Formula & Space group & Case & Functional & Remark & Result \\
\hline
amorphous In-Ga oxide (In:Ga = 3:1) & - & O atom (neighbours In at 2.06 Å (which has 6 O), In at 2.06 Å (5 O), In at 2.17 Å (6 O)), defect-free, quenched sample 8, 1 eV broadening, energy scale calibrated to ZnO's measured peak & r2SCAN with a full core hole & such values missed their lab check; a learned potential made the glass & onset energy of the oxygen K-edge NEXAFS spectrum at the 0.25 Mb level 531.32 eV; O K-edge XAS centroid (528–548 eV) 538.46 eV; E_peak (O K-edge XAS, peak 1 of 2) 533.2 eV; photon energy of O K-edge absorption peak 2 of 2 539.3 eV \\
disilicon dinitride oxide (Si2N2O) & Cmc2_1 & scandium substituting for silicon, charge +1, spin 1, about C1 symmetry, nucleus: Si with 1 O at 1.61 Å and 3 N at 1.70 to 1.73 Å, 3.36 Å from the atom with the most spin & r2SCAN on HSE06 geometries & the isotropic part lacks core polarization & ²⁹Si isotropic hyperfine coupling constant 12.6 MHz; anisotropic ²⁹Si hyperfine constant b (A∥ = a + 2b) 0.21 MHz \\